DFT results

When the (112̄0) surface of Pt₃Pd₂Zn₄ [P3̄m1] (6.4 Å thick film) is calculated with hybrid DFT (HSE06) (remark: doubtful: it includes the strain energy of another functional's geometry), the surface formation energy is 1.38 J m-2.
When a neutral Hᵢ center in Au₂Bi₃ [P6₃/mmc] (in the gold-rich limit, using a cell of 30 atoms) is calculated with DFT (r2SCAN), the defect formation enthalpy ΔHf is 0.83 eV.
We ran DFT (r2SCAN) on Pt substituting for Pd in MnPdO4 [P21/c] (1 in 6) and found that its net spin magnetization integrated over the cell is 0.000 μB and its highest spin moment of any atom is 2.529 μB.
We ran DFT-PBEsol on the (100) surface of Hf₂PdSi₂ [C2/m] (8.9 Å thick film) and found that its electronic density of states near the Fermi level (within about 0.2 eV) is 0.599 states/eV per atom.